Computed values

Formula & Case & Theory & Remark & Result \\
\hline
In-Zn-O in the amorphous phase (In:Zn at. ratio 1:2) & O atom (bonded to 1 In and 3 Zn; 3.04 Å from the defect) at an O vacancy (charge +2; the missing O was bonded to 1 In and 3 Zn; nearest metals Zn at 2.5 Å, In at 2.8 Å, Zn at 2.9 Å, Zn at 3.0 Å and Zn at 3.1 Å) & r²SCAN & not checked against measurements; a learned potential made the glass; without the cell's charged background, about 0.2 eV higher per unit of positive charge; with the core hole its sign may differ & initial-state O 1s core-level binding energy shift relative to the O average in the defect-free film 0.30 eV; defect-induced initial-state shift in the O 1s binding energy of the same atom 0.29 eV \\
amorphous In-Ga-Zn oxide (In:Ga:Zn = 5:1:6) & O atom (bonded to 2 In, 1 Ga and 1 Zn; to 3 In and 1 Zn without the defect; 3.62 Å from the defect) at interstitial H (charge +1; as a hydroxyl; nearest metals Ga at 2.4 Å, In at 2.6 Å, Zn at 2.9 Å, In at 3.1 Å and In at 3.2 Å) & r²SCAN & not checked against measurements; a learned potential made the glass; without the cell's charged background, about 0.2 eV higher per unit of positive charge; with the core hole its sign may differ & initial-state O 1s core-level binding energy shift relative to the O average in the defect-free film 0.10 eV; defect-induced initial-state shift in the O 1s binding energy of the same atom 0.08 eV \\
a-Al$_{2}$O$_{3}$ on a-In$_{3}$GaZn$_{2}$O$_{8}$ & model's only O atom bonded to two Al, one Ga and one In in the amorphous Al2O3 in a stack & PBEsol on HSE06 geometries & atoms' shifts narrowly missed their lab check; one small model of the interface & initial-state O 1s core-level shift relative to the mean line inside amorphous Al$_{2}$O$_{3}$ 0.72 eV \\
amorphous oxide with a metal composition of In:Ga:Zn = 1:2:1 & O atom (bonded to 1 In, 2 Ga and 1 Zn; 2.51 Å from the defect) at interstitial H (charge -1; as H on metal; nearest metals Ga at 1.6 Å, In at 2.1 Å, Zn at 2.9 Å, Zn at 3.4 Å and Zn at 3.4 Å) & r²SCAN & not checked against measurements; a learned potential made the glass; usually not the lowest form at this charge; includes a lasting rearrangement of the glass; without the cell's charged background, about 0.2 eV higher per unit of positive charge; with the core hole its sign may differ & initial-state O 1s core-level binding energy shift relative to the O average in the defect-free film 0.37 eV; defect-induced initial-state shift in the O 1s binding energy of the same atom -0.43 eV \\
amorphous oxide with a metal composition of In:Ga:Zn = 1:4:1 & O atom (bonded to 3 Ga and 1 Zn; to 3 Ga without the defect; 3.30 Å from the defect) at interstitial H (charge +1; as a hydroxyl; nearest metals Ga at 2.4 Å, Zn at 2.5 Å, Ga at 3.1 Å, Ga at 3.2 Å and Ga at 3.3 Å) & r²SCAN & not checked against measurements; a learned potential made the glass; includes a lasting rearrangement of the glass; without the cell's charged background, about 0.2 eV higher per unit of positive charge; with the core hole its sign may differ & initial-state O 1s core-level binding energy shift relative to the O average in the defect-free film 0.26 eV; defect-induced initial-state shift in the O 1s binding energy of the same atom 0.06 eV \\
amorphous-phase In$_{2}$O$_{3}$ & O atom (bonded to 3 In; 3.04 Å from the defect) at interstitial H (charge -1; as H on metal; nearest metals In at 1.7 Å, In at 2.2 Å, In at 2.6 Å, In at 2.8 Å and In at 2.9 Å) & r²SCAN & not checked against measurements; a learned potential made the glass; usually not the lowest form at this charge; without the cell's charged background, about 0.2 eV higher per unit of positive charge; with the core hole its sign may differ & initial-state O 1s core-level binding energy shift relative to the O average in the defect-free film 0.07 eV; defect-induced initial-state shift in the O 1s binding energy of the same atom -0.15 eV \\
amorphous In-Ga-Zn oxide (In:Ga:Zn = 1:3:2) & O atom (bonded to 2 In and 2 Zn; 3.60 Å from the defect) at interstitial H (charge +1; as a hydroxyl; nearest metals Zn at 2.4 Å, In at 2.5 Å, Zn at 2.6 Å, Ga at 2.8 Å and Zn at 3.5 Å) & r²SCAN & not checked against measurements; a learned potential made the glass; without the cell's charged background, about 0.2 eV higher per unit of positive charge; with the core hole its sign may differ & initial-state O 1s core-level binding energy shift relative to the O average in the defect-free film -0.38 eV; defect-induced initial-state shift in the O 1s binding energy of the same atom 0.15 eV \\
amorphous In-Zn oxide (In:Zn = 1:1) & O atom (neighbours Zn at 1.95 Å (which has 4 O), In at 2.07 Å (5 O), In at 2.14 Å (6 O), In at 2.25 Å (5 O); 2.55 Å from the defect) at an O vacancy (charge 0; the missing O was bonded to 3 In and 1 Zn; nearest metals Zn at 1.6 Å, In at 2.0 Å, In at 2.0 Å, In at 2.9 Å and In at 3.1 Å) & r²SCAN & not checked against measurements; a learned potential made the glass; with the core hole its sign may differ & initial-state O 1s core-level binding energy shift relative to the O average in the defect-free film 0.12 eV; defect-induced initial-state shift in the O 1s binding energy of the same atom 0.33 eV \\
amorphous oxide with a metal composition of In:Ga:Zn = 2:1:1 & O atom (bonded to 2 In and 1 Ga; 2.84 Å from the defect) at an O vacancy with one H 2.1 Å away (charge -1; as H on metal; the missing O was bonded to 2 In and 1 Ga; the metals nearest to the vacant site are Ga at 1.5 Å, In at 1.7 Å, In at 2.3 Å, Ga at 3.8 Å and In at 3.9 Å) & r²SCAN & not checked against measurements; a learned potential made the glass; metals trap two of the electrons, and in HSE06 such forms are almost never as stable as charge +1; without the cell's charged background, about 0.2 eV higher per unit of positive charge; with the core hole its sign may differ & initial-state O 1s core-level binding energy shift relative to the O average in the defect-free film -0.27 eV; defect-induced initial-state shift in the O 1s binding energy of the same atom -0.06 eV \\
In-Ga-O in the amorphous phase (In:Ga at. ratio 2:1) & O atom (bonded to 2 In and 1 Ga; 2.79 Å from the defect) at an O vacancy (charge 0; the missing O was bonded to 2 In and 1 Ga; nearest metals Ga at 1.5 Å, In at 1.9 Å, In at 2.4 Å, In at 3.2 Å and Ga at 3.3 Å) & r²SCAN & not checked against measurements; a learned potential made the glass; with the core hole its sign may differ & initial-state O 1s core-level binding energy shift relative to the O average in the defect-free film 0.26 eV; defect-induced initial-state shift in the O 1s binding energy of the same atom 0.17 eV \\
amorphous In-Ga-Zn oxide (In:Ga:Zn = 10:1:1) & O atom (bonded to 3 In and 1 Ga; 2.51 Å from the defect) at interstitial H (charge -1; as H on metal; nearest metals In at 1.7 Å, In at 2.0 Å, In at 3.1 Å, In at 3.5 Å and Ga at 3.7 Å) & r²SCAN & not checked against measurements; a learned potential made the glass; usually not the lowest form at this charge; without the cell's charged background, about 0.2 eV higher per unit of positive charge; with the core hole its sign may differ & initial-state O 1s core-level binding energy shift relative to the O average in the defect-free film -0.14 eV; defect-induced initial-state shift in the O 1s binding energy of the same atom -0.09 eV \\
In-Zn-O in the amorphous phase (In:Zn at. ratio 2:1) & O atom (bonded to 2 In and 2 Zn; 2.81 Å from the defect) at an O vacancy holding two H (charge 0; as two H on metals; the missing O was bonded to 2 In and 2 Zn; nearest metals Zn at 2.1 Å, In at 2.3 Å, In at 2.5 Å, In at 3.0 Å and Zn at 3.3 Å) & r²SCAN & not checked against measurements; a learned potential made the glass; includes a lasting rearrangement of the glass; with the core hole its sign may differ & initial-state O 1s core-level binding energy shift relative to the O average in the defect-free film 0.27 eV; defect-induced initial-state shift in the O 1s binding energy of the same atom 0.33 eV \\
In-Zn-O in the amorphous phase (In:Zn at. ratio 1:5) & O atom (bonded to 1 In and 3 Zn; 2.96 Å from the defect) at an O vacancy (charge 0; the missing O was bonded to 2 In and 2 Zn; nearest metals In at 1.7 Å, Zn at 1.9 Å, Zn at 2.1 Å, In at 2.9 Å and Zn at 3.2 Å) & r²SCAN & not checked against measurements; a learned potential made the glass; it may ionize in a larger cell; with the core hole its sign may differ & initial-state O 1s core-level binding energy shift relative to the O average in the defect-free film 0.57 eV; defect-induced initial-state shift in the O 1s binding energy of the same atom 0.00 eV \\
In-Ga-O in the amorphous phase (In:Ga at. ratio 1:2) & O atom (bonded to 1 In and 2 Ga; 3.38 Å from the defect) at interstitial H (charge +1; as a hydroxyl; nearest metals Ga at 2.4 Å, In at 2.6 Å, Ga at 3.1 Å, Ga at 3.2 Å and In at 3.2 Å) & r²SCAN & not checked against measurements; a learned potential made the glass; includes a lasting rearrangement of the glass; without the cell's charged background, about 0.2 eV higher per unit of positive charge; with the core hole its sign may differ & initial-state O 1s core-level binding energy shift relative to the O average in the defect-free film -0.01 eV; defect-induced initial-state shift in the O 1s binding energy of the same atom 0.08 eV \\
amorphous Ga-Zn oxide (Ga:Zn = 1:1) & O atom (bonded to 2 Ga and 1 Zn; to 2 Ga and 2 Zn without the defect; 2.81 Å from the defect) at an O vacancy holding one H (charge +1; as H on metal; the missing O was bonded to 1 Ga and 2 Zn; nearest metals Zn at 1.7 Å, Zn at 2.0 Å, Ga at 2.9 Å, Ga at 3.0 Å and Ga at 3.4 Å) & r²SCAN & not checked against measurements; a learned potential made the glass; without the cell's charged background, about 0.2 eV higher per unit of positive charge; with the core hole its sign may differ & initial-state O 1s core-level binding energy shift relative to the O average in the defect-free film 0.20 eV; defect-induced initial-state shift in the O 1s binding energy of the same atom 0.10 eV \\
In-Ga-O in the amorphous phase (In:Ga at. ratio 1:5) & O atom (bonded to 3 Ga; 3.56 Å from the defect) at interstitial H (charge -1; as H on metal; nearest metals Ga at 1.7 Å, Ga at 1.8 Å, Ga at 2.7 Å, Ga at 3.2 Å and Ga at 3.2 Å) & r²SCAN & not checked against measurements; a learned potential made the glass; usually not the lowest form at this charge; without the cell's charged background, about 0.2 eV higher per unit of positive charge; with the core hole its sign may differ & initial-state O 1s core-level binding energy shift relative to the O average in the defect-free film -0.04 eV; defect-induced initial-state shift in the O 1s binding energy of the same atom 0.03 eV \\
amorphous oxide with a metal composition of In:Ga:Zn = 1:1:4 & O atom (bonded to 2 Ga and 1 Zn; 3.82 Å from the defect) at an O vacancy with one H 4.2 Å away (charge -1; as H on metal; the missing O was bonded to 1 In and 3 Zn; the metals nearest to the vacant site are Ga at 1.5 Å, In at 1.8 Å, Zn at 2.5 Å, Zn at 2.6 Å and Zn at 3.3 Å) & r²SCAN & not checked against measurements; a learned potential made the glass; metals trap two of the electrons, and in HSE06 such forms are almost never as stable as charge +1; without the cell's charged background, about 0.2 eV higher per unit of positive charge; with the core hole its sign may differ & initial-state O 1s core-level binding energy shift relative to the O average in the defect-free film 0.15 eV; defect-induced initial-state shift in the O 1s binding energy of the same atom -0.08 eV \\
amorphous In-Ga-Zn oxide (In:Ga:Zn = 2:1:2) & O atom (bonded to 1 In and 3 Zn; 2.68 Å from the defect) at an O vacancy holding one H (charge +1; as H on metal; the missing O was bonded to 1 In and 3 Zn; nearest metals Zn at 1.9 Å, Zn at 2.3 Å, Zn at 2.5 Å, In at 2.8 Å and Zn at 3.8 Å) & r²SCAN & not checked against measurements; a learned potential made the glass; without the cell's charged background, about 0.2 eV higher per unit of positive charge; with the core hole its sign may differ & initial-state O 1s core-level binding energy shift relative to the O average in the defect-free film -0.14 eV; defect-induced initial-state shift in the O 1s binding energy of the same atom 0.01 eV \\
amorphous In-Ga-Zn oxide (In:Ga:Zn = 1:3:6) & O atom (of a hydroxyl; neighbours Ga at 1.96 Å (which has 5 O), Zn at 2.00 Å (4 O); H at 0.976 Å; 0.98 Å from the defect) at interstitial H (charge +1; as a hydroxyl; nearest metals Ga at 2.4 Å, Zn at 2.6 Å, Zn at 2.6 Å, Ga at 2.8 Å and Zn at 3.1 Å) & r²SCAN & not checked against measurements; a learned potential made the glass; without the cell's charged background, about 0.2 eV higher per unit of positive charge; with the core hole its sign may differ & initial-state O 1s core-level binding energy shift relative to the O average in the defect-free film 0.53 eV; defect-induced initial-state shift in the O 1s binding energy of the same atom 0.73 eV \\
amorphous-phase Ga$_{2}$O$_{3}$ & O atom (bonded to 3 Ga; 3.86 Å from the defect) at interstitial H (charge -1; as a hydroxyl; nearest metals Ga at 2.3 Å, Ga at 2.3 Å, Ga at 2.4 Å, Ga at 2.5 Å and Ga at 2.9 Å) & r²SCAN & not checked against measurements; a learned potential made the glass; metals trap two of the electrons; includes a lasting rearrangement of the glass; without the cell's charged background, about 0.2 eV higher per unit of positive charge; with the core hole its sign may differ & initial-state O 1s core-level binding energy shift relative to the O average in the defect-free film -0.12 eV; defect-induced initial-state shift in the O 1s binding energy of the same atom 0.07 eV \\
amorphous Ga-Zn oxide (Ga:Zn = 1:2) & O atom (bonded to 1 Ga and 3 Zn; to 1 Ga and 2 Zn without the defect; 3.51 Å from the defect) at interstitial H (charge -1; as a hydroxyl; nearest metals Zn at 2.4 Å, Zn at 2.5 Å, Zn at 2.6 Å, Zn at 2.6 Å and Ga at 3.2 Å) & r²SCAN & not checked against measurements; a learned potential made the glass; metals trap two of the electrons, and in HSE06 such forms are almost never as stable as charge +1; includes a lasting rearrangement of the glass; without the cell's charged background, about 0.2 eV higher per unit of positive charge; with the core hole its sign may differ & initial-state O 1s core-level binding energy shift relative to the O average in the defect-free film 0.46 eV; defect-induced initial-state shift in the O 1s binding energy of the same atom 0.67 eV \\
amorphous oxide with a metal composition of In:Ga:Zn = 2:3:1 & O atom (bonded to 2 In, 1 Ga and 1 Zn; 2.60 Å from the defect) at interstitial H (charge -1; as H on metal; nearest metals Ga at 1.6 Å, In at 2.0 Å, Zn at 3.0 Å, Ga at 3.1 Å and In at 3.5 Å) & r²SCAN & not checked against measurements; a learned potential made the glass; usually not the lowest form at this charge; includes a lasting rearrangement of the glass; without the cell's charged background, about 0.2 eV higher per unit of positive charge; with the core hole its sign may differ & initial-state O 1s core-level binding energy shift relative to the O average in the defect-free film -0.49 eV; defect-induced initial-state shift in the O 1s binding energy of the same atom 0.12 eV \\
amorphous Ga-Zn oxide (Ga:Zn = 1:5) & O atom (bonded to 1 Ga and 3 Zn; 3.00 Å from the defect) at an O vacancy holding one H (charge +1; as H on metal; the missing O was bonded to 2 Ga and 1 Zn; nearest metals Ga at 1.9 Å, Ga at 2.0 Å, Zn at 2.6 Å, Zn at 3.0 Å and Zn at 3.4 Å) & r²SCAN & not checked against measurements; a learned potential made the glass; without the cell's charged background, about 0.2 eV higher per unit of positive charge; with the core hole its sign may differ & initial-state O 1s core-level binding energy shift relative to the O average in the defect-free film 0.49 eV; defect-induced initial-state shift in the O 1s binding energy of the same atom 0.25 eV \\
amorphous oxide with a metal composition of In:Ga:Zn = 2:1:3 & O atom (bonded to 2 In and 2 Zn; 3.00 Å from the defect) at an O vacancy holding one H (charge -1; as H on metal; the missing O was bonded to 1 In, 1 Ga and 1 Zn; nearest metals Zn at 1.7 Å, Ga at 1.7 Å, In at 2.3 Å, In at 2.8 Å and Zn at 3.2 Å) & r²SCAN & not checked against measurements; a learned potential made the glass; it may ionize in a larger cell; metals trap two of the electrons, and in HSE06 such forms are almost never as stable as charge +1; without the cell's charged background, about 0.2 eV higher per unit of positive charge; with the core hole its sign may differ & initial-state O 1s core-level binding energy shift relative to the O average in the defect-free film -0.24 eV; defect-induced initial-state shift in the O 1s binding energy of the same atom -0.20 eV \\
amorphous oxide with a metal composition of In:Ga:Zn = 3:2:1 & O atom (bonded to 2 Ga and 1 Zn; 3.00 Å from the defect) at an O vacancy (charge 0; the missing O was bonded to 1 In, 1 Ga and 2 Zn; nearest metals In at 1.7 Å, Zn at 1.9 Å, Zn at 2.2 Å, Ga at 2.6 Å and In at 3.6 Å) & r²SCAN & not checked against measurements; a learned potential made the glass; includes a lasting rearrangement of the glass; with the core hole its sign may differ & initial-state O 1s core-level binding energy shift relative to the O average in the defect-free film 0.22 eV; defect-induced initial-state shift in the O 1s binding energy of the same atom 0.13 eV \\
amorphous In-Zn oxide (In:Zn = 5:1) & O atom (of a hydroxyl; neighbours In at 2.26 Å (which has 5 O), In at 2.26 Å (6 O), In at 2.30 Å (5 O); H at 1.020 Å; 1.02 Å from the defect) at interstitial H (charge +1; as a hydroxyl; nearest metals In at 2.6 Å, In at 2.6 Å, In at 2.6 Å, In at 2.8 Å and Zn at 2.8 Å) & r²SCAN & not checked against measurements; a learned potential made the glass; includes a lasting rearrangement of the glass; without the cell's charged background, about 0.2 eV higher per unit of positive charge; with the core hole its sign may differ & initial-state O 1s core-level binding energy shift relative to the O average in the defect-free film 0.43 eV; defect-induced initial-state shift in the O 1s binding energy of the same atom 0.76 eV \\
In-Ga-O in the amorphous phase (In:Ga at. ratio 3:1) & O atom (bonded to 3 In; to 3 In and 1 Ga without the defect; 1.70 Å from the defect) at an O vacancy (charge +2; the missing O was bonded to 4 In; nearest metals In at 2.1 Å, In at 2.2 Å, In at 2.4 Å, In at 2.6 Å and In at 3.5 Å) & r²SCAN & not checked against measurements; a learned potential made the glass; the structure isn't a minimum in HSE06; without the cell's charged background, about 0.2 eV higher per unit of positive charge; with the core hole its sign may differ & initial-state O 1s core-level binding energy shift relative to the O average in the defect-free film 0.03 eV; defect-induced initial-state shift in the O 1s binding energy of the same atom -0.40 eV \\
amorphous oxide with a metal composition of In:Ga:Zn = 3:1:1 & O atom (bonded to 3 In and 1 Zn; to 3 In without the defect; 3.66 Å from the defect) at interstitial H (charge -1; as H on metal; nearest metals In at 1.9 Å, In at 2.0 Å, Zn at 2.7 Å, Ga at 2.9 Å and In at 3.4 Å) & r²SCAN & not checked against measurements; a learned potential made the glass; usually not the lowest form at this charge; without the cell's charged background, about 0.2 eV higher per unit of positive charge; with the core hole its sign may differ & initial-state O 1s core-level binding energy shift relative to the O average in the defect-free film -0.66 eV; defect-induced initial-state shift in the O 1s binding energy of the same atom -0.01 eV \\
Ga-Zn-O in the amorphous phase (Ga:Zn at. ratio 5:1) & O atom (bonded to 2 Ga and 1 Zn; 2.89 Å from the defect) at interstitial H (charge -1; as H on metal; nearest metals Ga at 1.7 Å, Zn at 1.7 Å, Ga at 3.0 Å, Ga at 3.1 Å and Ga at 3.2 Å) & r²SCAN & not checked against measurements; a learned potential made the glass; usually not the lowest form at this charge; includes a lasting rearrangement of the glass; without the cell's charged background, about 0.2 eV higher per unit of positive charge; with the core hole its sign may differ & initial-state O 1s core-level binding energy shift relative to the O average in the defect-free film -0.14 eV; defect-induced initial-state shift in the O 1s binding energy of the same atom -0.18 eV \\
In-Ga-O in the amorphous phase (In:Ga at. ratio 1:1) & O atom (bonded to 1 In and 2 Ga; to 1 In and 3 Ga without the defect; 3.58 Å from the defect) at interstitial H (charge +1; as a hydroxyl; nearest metals Ga at 2.3 Å, Ga at 2.5 Å, In at 2.7 Å, In at 2.8 Å and Ga at 3.3 Å) & r²SCAN & not checked against measurements; a learned potential made the glass; includes a lasting rearrangement of the glass; without the cell's charged background, about 0.2 eV higher per unit of positive charge; with the core hole its sign may differ & initial-state O 1s core-level binding energy shift relative to the O average in the defect-free film -0.31 eV; defect-induced initial-state shift in the O 1s binding energy of the same atom -0.07 eV \\
amorphous oxide with a metal composition of In:Ga:Zn = 4:1:1 & O atom (bonded to 1 In, 1 Ga and 1 Zn; 3.70 Å from the defect) at an O vacancy (charge 0; the missing O was bonded to 2 In, 1 Ga and 1 Zn; nearest metals Zn at 1.7 Å, Ga at 1.7 Å, In at 2.4 Å, In at 2.4 Å and Ga at 3.3 Å) & r²SCAN & not checked against measurements; a learned potential made the glass; with the core hole its sign may differ & initial-state O 1s core-level binding energy shift relative to the O average in the defect-free film -0.10 eV; defect-induced initial-state shift in the O 1s binding energy of the same atom 0.06 eV \\
a-InGaZnO$_{4}$ (cooling rate 270 K/ps) & O atom (bonded to 3 In and 1 Ga; 3.69 Å from the defect) at an O vacancy with one H 4.0 Å away (charge +1; as H on metal; the missing O was bonded to 1 In and 2 Zn; the metals nearest to the vacant site are Zn at 1.8 Å, In at 2.2 Å, Zn at 2.3 Å, In at 2.8 Å and Ga at 3.1 Å) & r²SCAN & not checked against measurements; a learned potential made the glass; includes a lasting rearrangement of the glass; without the cell's charged background, about 0.2 eV higher per unit of positive charge; with the core hole its sign may differ & initial-state O 1s core-level binding energy shift relative to the O average in the defect-free film -0.13 eV; defect-induced initial-state shift in the O 1s binding energy of the same atom 0.17 eV \\